Computed values

monoclinic NiIrGeSi in Pm, no. 6 ((001)-plane biaxial strain: -2.25%) was studied in LDA, where its DOS within ~0.2 eV of E_F equals 0.341 states/eV per atom.
Within GFN1-xTB (tight binding), hexagonal Ni6ZrSi6 in P6/mmm, no. 191 (uniaxial [0001] strain of +0.75%) is found to have a V/N of 14.2 Å^3/atom.